Simulation summary

pre-reaction complex of the gas-phase ligand exchange WH2Cl3 + SiH4 → WH3Cl2 + SiH3Cl, 2S+1 = 2 by ωB97M-V//ωB97X-D3(BJ) (remark: not checked against measurements; a structure keeps a stray imaginary mode; strong spin-orbit coupling is left out) -> relative enthalpy at 298 K (vs. separated reactants) -13.6 kJ mol⁻¹
reactant complex of the gas-phase abstraction Ru(cymene)(chd) + CH3 → Ru(cyclo[C(CH(CH2)(CH3))CHCHC(CH3)CHCH])(chd) + CH4, doublet; chd: 1,3-cyclohexadiene, cymene: p-cymene by PBE0-D3(BJ)//ωB97X-D3(BJ) (remark: not checked against measurements) -> relative enthalpy at 298 K (vs. separated reactants) -5.5 kJ mol⁻¹
post-reaction complex of the abstraction Ta(CH3O)5 + OH → Ta(CH3O)4(HCHO) + H2O in the gas phase, 2S+1 = 2 by PW6B95-D3(BJ)//ωB97X-D3(BJ) (remark: not checked against measurements) -> relative enthalpy at 298 K (vs. separated reactants) -150.0 kJ mol⁻¹
post-reaction complex of the gas-phase protolysis Ta(CH3O)5 + HCl → Ta(CH3O)4Cl + CH3OH, in the singlet electronic state by PW6B95-D3(BJ)//ωB97X-D3(BJ) (remark: not checked against measurements) -> relative enthalpy at 298 K (vs. separated reactants) -97.9 kJ mol⁻¹
pre-reaction complex of the gas-phase ligand exchange Ti(C2H5)F3 + Zn(C2H5)2 → Ti(C2H5)2F2 + Zn(C2H5)F, in the singlet electronic state by r2SCAN-D4//ωB97X-D3(BJ) (remark: not checked against measurements) -> relative enthalpy at 298 K (vs. separated reactants) -19.2 kJ mol⁻¹
reactant adduct in the vapor-phase protolysis step ScBr3 + H2O2 → Sc(OOH)Br2 + HBr, in the singlet electronic state by PW6B95-D3(BJ)//ωB97X-D3(BJ) (remark: not checked against measurements) -> relative enthalpy at 298 K (vs. separated reactants) -109.4 kJ mol⁻¹
reactant adduct of the vapor-phase abstraction step WOF4 + GeH3 → WOF3 + GeH3F, 2S+1 = 2 by r2SCAN-D4//ωB97X-D3(BJ) (remark: not checked against measurements; strong spin-orbit coupling is left out) -> relative enthalpy at 298 K (vs. separated reactants) -22.1 kJ mol⁻¹
the product complex of the gas-phase ligand exchange TaCl5 + In(CH3)3 → Ta(CH3)Cl4 + In(CH3)2Cl, singlet by PW6B95-D3(BJ)//ωB97X-D3(BJ) (remark: not checked against measurements) -> relative enthalpy at 298 K (vs. separated reactants) -113.7 kJ mol⁻¹
product complex (PC) for the ligand exchange CoCl2(g) + AlH(CH3)2(g) → CoHCl(g) + Al(CH3)2Cl(g), spin-3/2 state by ωB97M-V//ωB97X-D3(BJ) (remark: not checked against measurements) -> relative enthalpy at 298 K (vs. separated reactants) -163.1 kJ mol⁻¹
reactant adduct in the vapor-phase protolysis step HfF4 + H2O2 → Hf(OOH)F3 + HF, in the singlet electronic state by PBE0-D3(BJ)//ωB97X-D3(BJ) (remark: not checked against measurements) -> relative enthalpy at 298 K (vs. separated reactants) -66.4 kJ mol⁻¹
an intermediate of the gas-phase ligand exchange Ni(acac)2 + AlH(CH3)2 → NiH(acac) + Al(acac)(CH3)2, triplet, with both the old and the new bonds; acac: acetylacetonate by ωB97M-V//ωB97X-D3(BJ) (remark: not checked against measurements; a ground state's spin is unsure) -> relative enthalpy at 298 K (vs. separated reactants) -153.0 kJ mol⁻¹
reaction intermediate (ScBr3 + SiF2 → Sc(SiBrF2)Br2, insertion, gas phase), singlet spin state, old bonds retained alongside the new by PBE0-D3(BJ)//ωB97X-D3(BJ) (remark: not checked against measurements) -> relative enthalpy at 298 K (vs. separated reactants) -97.9 kJ mol⁻¹
pre-reaction complex of the gas-phase ligand exchange GaHF2 + BH3 → GaH2F + BH2F, in the singlet electronic state by r2SCAN-D4//ωB97X-D3(BJ) (remark: not checked against measurements) -> relative enthalpy at 298 K (vs. separated reactants) -118.9 kJ mol⁻¹
the reactant complex of the gas-phase ligand exchange Cu(P(CH3)3)(acac) + Si2H6 → CuH(P(CH3)3) + CH3C(O)CHC(CH3)OSiH2SiH3, singlet; acac: acetylacetonate by ωB97M-V//ωB97X-D3(BJ) (remark: not checked against measurements) -> relative enthalpy at 298 K (vs. separated reactants) -28.3 kJ mol⁻¹
reactant complex of the gas-phase oxidative addition Rh(Me-amd)(CO) + H2S → RhH(Me-amd)(SH)(CO) (Me-amd = N,N'-dimethylacetamidinate), singlet; Me-amd: N,N'-dimethylacetamidinate by r2SCAN-D4//ωB97X-D3(BJ) (remark: not checked against measurements) -> relative enthalpy at 298 K (vs. separated reactants) -137.8 kJ mol⁻¹
product complex of the gas-phase protolysis Ni(CH2CHCH2)Cp + CH3CH(CH3)OH → Ni(CH3CH(CH3)O)Cp + CH3CHCH2, in the singlet electronic state by PBE0-D3(BJ)//ωB97X-D3(BJ) (remark: not checked against measurements) -> relative enthalpy at 298 K (vs. separated reactants) -2.2 kJ mol⁻¹
pre-reaction complex of the gas-phase ligand exchange RhH2Cl + BH3 → RhH3 + BH2Cl, in the singlet electronic state by PBE0-D3(BJ)//ωB97X-D3(BJ) (remark: not checked against measurements) -> relative enthalpy at 298 K (vs. separated reactants) -185.2 kJ mol⁻¹
product complex of the gas-phase protolysis TaCp(CO)4 + HI → TaI(CO)4 + CpH, in the singlet electronic state by PBE0-D3(BJ)//ωB97X-D3(BJ) (remark: not checked against measurements) -> relative enthalpy at 298 K (vs. separated reactants) -4.2 kJ mol⁻¹
reactant complex for gas-phase oxidative addition of HF to PtCl2(CO)2 to give PtHCl2F(CO)2, in the singlet electronic state by r2SCAN-D4//ωB97X-D3(BJ) (remark: not checked against measurements) -> relative enthalpy at 298 K (vs. separated reactants) -25.8 kJ mol⁻¹
reactant adduct in the vapor-phase protolysis step Mo(NH2)Cl3 + NH3 → Mo(NH2)2Cl2 + HCl, triplet multiplicity by r2SCAN-D4//ωB97X-D3(BJ) (remark: not checked against measurements) -> relative enthalpy at 298 K (vs. separated reactants) -115.3 kJ mol⁻¹
post-reaction complex of the abstraction Nb(CH3)3Cl2 + OH → Nb(CH2)(CH3)2Cl2 + H2O in the gas phase, 2S+1 = 2 by PBE0-D3(BJ)//ωB97X-D3(BJ) (remark: not checked against measurements) -> relative enthalpy at 298 K (vs. separated reactants) -93.1 kJ mol⁻¹
product complex (PC) for the ligand exchange Pt(CH3)2F4(g) + Al(CH3)3(g) → Pt(CH3)3F3(g) + Al(CH3)2F(g), in the singlet electronic state by r2SCAN-D4//ωB97X-D3(BJ) (remark: not checked against measurements) -> relative enthalpy at 298 K (vs. separated reactants) -377.6 kJ mol⁻¹
reactant complex of the gas-phase insertion SiH(N(CH3)2)3 + GeH2 → CH3N(CH3)Si(GeH3)(N(CH3)2)N(CH3)CH3, in the singlet electronic state by ωB97M-V//ωB97X-D3(BJ) (remark: not checked against measurements) -> relative enthalpy at 298 K (vs. separated reactants) -95.9 kJ mol⁻¹
the reactant complex of the gas-phase abstraction Mo((CH3)3CN)2Cl2 + SiCl3 → Mo((CH3)3CN)2Cl + SiCl4, doublet by PW6B95-D3(BJ)//ωB97X-D3(BJ) (remark: not checked against measurements) -> relative enthalpy at 298 K (vs. separated reactants) -41.4 kJ mol⁻¹
ScBr3···HN(CH3)2 reactant complex on the gas-phase protonolysis pathway to Sc(N(CH3)2)Br2 + HBr, in the singlet electronic state by ωB97M-V//ωB97X-D3(BJ) (remark: not checked against measurements) -> relative enthalpy at 298 K (vs. separated reactants) -178.2 kJ mol⁻¹
reactant complex of the gas-phase abstraction Cu(dmap)2 + OH → Cu(CH3N(CH3)CHCH(CH3)O)(dmap) + H2O, singlet; dmap: 1-dimethylamino-2-propoxide by PBE0-D3(BJ)//ωB97X-D3(BJ) (remark: not checked against measurements) -> relative enthalpy at 298 K (vs. separated reactants) -74.1 kJ mol⁻¹
the reactant complex of the gas-phase ligand exchange TiH3F + AlH3 → TiH4 + AlH2F, singlet by PBE0-D3(BJ)//ωB97X-D3(BJ) (remark: not checked against measurements) -> relative enthalpy at 298 K (vs. separated reactants) -159.7 kJ mol⁻¹
the reactant complex of the gas-phase protolysis W(NH2)3F3 + NH3 → W(NH2)4F2 + HF, singlet by ωB97M-V//ωB97X-D3(BJ) (remark: not checked against measurements) -> relative enthalpy at 298 K (vs. separated reactants) -28.0 kJ mol⁻¹
reactant complex of the gas-phase insertion Ti(N(CH3)2)2Cl2 + SiCl2 → Ti(N(CH3)2)2(SiCl3)Cl, in the singlet electronic state by PW6B95-D3(BJ)//ωB97X-D3(BJ) (remark: not checked against measurements) -> relative enthalpy at 298 K (vs. separated reactants) -58.0 kJ mol⁻¹
the reactant complex of the gas-phase abstraction V(N(CH3)2)4 + CH3 → V(CH3NCH2)(N(CH3)2)3 + CH4, triplet by PW6B95-D3(BJ)//ωB97X-D3(BJ) (remark: not checked against measurements) -> relative enthalpy at 298 K (vs. separated reactants) -4.8 kJ mol⁻¹
product complex of the gas-phase protolysis Hf(N(CH3)2)4 + (CH3)2NNH2 → Hf(CH3N(CH3)NH)(N(CH3)2)3 + HN(CH3)2, in the singlet electronic state by ωB97M-V//ωB97X-D3(BJ) (remark: not checked against measurements) -> relative enthalpy at 298 K (vs. separated reactants) -94.7 kJ mol⁻¹
the product complex of the gas-phase ligand exchange Ta(CH3O)5 + AlCl3 → Ta(CH3O)4Cl + Al(CH3O)Cl2, singlet by r2SCAN-D4//ωB97X-D3(BJ) (remark: not checked against measurements) -> relative enthalpy at 298 K (vs. separated reactants) -246.1 kJ mol⁻¹